DFT results

## one V atom on free-standing graphene with a four-atom hole (one C and its three neighbours)
r2SCAN+rVV10 results
remark: this method missed its lab check
binding energy (at its deepest site, against the free atom, positive if bound): 4.65 eV
energy relative to bulk V (at its deepest site): 0.26 eV
energy relative to an adatom on the pristine sheet (at its deepest site): -3.57 eV

## Al adatom on freestanding h-BN monolayer with one B vacancy and 3 O substituents on its rim
rev-vdW-DF2 on r2SCAN+rVV10 geometries results
remark: the same calculation in r2SCAN+rVV10 missed its lab check
binding energy (at its deepest site, against the free atom, positive if bound): 0.48 eV
energy relative to the free atom (at the transition state for passing through): 0.94 eV
energy relative to an adatom on the pristine sheet (at its deepest site): -0.16 eV
energy relative to an adatom on the pristine sheet (at the transition state for passing through): 1.26 eV

## single Zr atom on free-standing monolayer 1H-MoS<sub>2</sub> with a V_MoS3 vacancy complex (one Mo and three neighbouring S, cut from the upper face)
r2SCAN+rVV10 results
remark: this method missed its lab check
binding energy (at its deepest site, against the free atom, positive if bound): 8.27 eV
energy relative to bulk Zr (at its deepest site): -2.31 eV
energy relative to an adatom on the pristine sheet (at its deepest site): -5.31 eV

## cubic Al (space group Fm-3m, no. 225), Mo_Al-N_i pair, supercell size: 108 sites
r2SCAN meta-GGA results
remark: not checked against measurements; the interaction reaches far, so further shells and periodic images may matter; may not be converged with the k-mesh
binding energy (of the most stable configuration found, positive if they attract): 0.112 eV